DFT results

At the HISS level, an O vacancy near the interface of SiO2 on the polar faces of 4H-SiC (0.9 Å into the amorphous SiO2 from interface 1, the Si face, (0001), of 4H-SiC against SiO2, at a site bonded to 2 Si) (remark: one site in one model; the same calculation in HSE06 missed its lab check) shows a U_eff = E(q+1) + E(q−1) − 2E(q) at q = +1 of -1.23 eV.

At the r2SCAN level, interstitial molecular O2 in amorphous InGaZnO4 quenched at 270 K/ps (cavity-adjacent position occupied in the 0 charge state by spin-triplet O2, both O atoms uncoordinated by metal) (remark: a learned potential made the glass; not checked against measurements, and a related check on crystals missed; one site in one model) shows an effective electron–electron correlation energy U of -0.05 eV.